Compound  Symmetry  Theory  Remark  Formation energy [eV per atom]
ZnSrSi2N4  I-4  PET-MAD-S 1.6 (machine-learned potential)  -  -1.04
Sc6SiGe2Se3  C2/m  GGA-PBEsol  -  -1.28
Li3Sb  Fm-3m  GGA-PBEsol  -  -0.65
AlVCdO4  Imma  HSE  -  -2.44
AlZn2AgS4  I-42m  PET-MAD-S 1.6+D3(BJ) (machine-learned potential)  -  -1.00
Ti2WHfSi4  Pm  r²SCAN  -  -0.58
W4ZrHf  F-43m  AM05  -  -0.14
Pd3Li2O4  Immm  HSE  -  -1.01
RhIrMoW  Pmmm  HSE  doubtful: it includes the strain energy of another functional's geometry  -0.29
Sn3S4Se2  Cm  HSE06+D3(BJ)  -  -0.56
PtLa2CaSr  P4/mmm  r²SCAN  -  -0.48
KSeO2H  P21/m  SevenNet-0 (machine-learned potential)  -  -0.94
Cu2Zr2GeSiP2  P-4m2  r2SCAN+D3(BJ)  -  -0.81
MgBaSO  Cmcm  HSE  -  -2.34
Au8TaZr  Cmmm  PET-OMAD-S (machine-learned potential)  -  -0.18
In3Ga2B2P7  R3m  r²SCAN  -  -0.12
Sc2CS  I-42d  DFT-LDA  -  -1.17
SnGaZn2Au4La2  C222  AM05  doubtful: it includes the strain energy of another functional's geometry  -0.60
Cd3STe2  P-3m1  PET-OMAD-S (machine-learned potential)  -  -0.32
PtCuAl4  R-3m  r²SCAN  -  -0.59
Zn6TaSc2  P6/mmm  GGA-PBEsol  -  -0.24
CrTaSiC3  P3m1  PET-OMat-S (machine-learned potential)  -  0.15
NiAgNbTa  P4mm  DFT-LDA  -  0.08
ZnNiBa  P-6m2  PET-OMat-S (machine-learned potential)  -  -0.10
CdSbCl  P21/m  optB88-vdW  -  -0.67
AlAgCu4  F-43m  r2SCAN+SOC  -  0.00
ZnCd3Se3Te  Pm  r2SCAN+SOC  -  -0.72
CdLiNaO2  P3m1  r²SCAN  -  -1.54
Ag5Mg  F-43m  GGA-PBEsol  -  0.02
Au8SeF6  R-3  GGA-PBEsol  -  -0.39
Li2InAlSeS3  P1  r²SCAN  -  -1.28
Cu3Hf  Pm-3m  GGA-PBEsol  -  0.12